Computed values

## InAu<sub>2</sub>Sc (Fm-3m), geometry optimized at the r²SCAN level
r2SCAN results
Sharvin conductance per unit area through the (001) plane: 0.653 ×10¹⁵ S/m²
Sharvin conductance per unit area through the (110) plane: 0.661 ×10¹⁵ S/m²
Sharvin conductance per unit area through the (111) plane: 0.705 ×10¹⁵ S/m²